{"formula": "Ni(cyclo[CCHCHCHCH]) adsorbed on Al/Ni-terminated NiAl(110) precovered with 1.8 Ni(Cp) per nm²", "case": "1.64 nm² of surface per periodic cell", "xc": "rev-vdW-DF2", "shortest Ni-Ni bond length at the adsorbate/surface interface [Å]": 2.41, "minimum bond length from adsorbed-species nickel to surface aluminum [Å]": 2.56, "minimum bond length from adsorbed-species carbon to surface aluminum [Å]": 2.05, "minimum bond length from adsorbed-species carbon to surface nickel [Å]": 2.25, "r_max(Ni–C), adsorbate-internal bonds [Å]": 2.23, "max. C-C bond length (adsorbate) [Å]": 1.48}